Q: What does PET-OMat-S (machine-learned potential) give for tetragonal Ir₂MgNb₂ (100) in P4/mbm, No. 127 (3.8-Å-thick slab)?
A: The surface energy is 2.06 J/m2.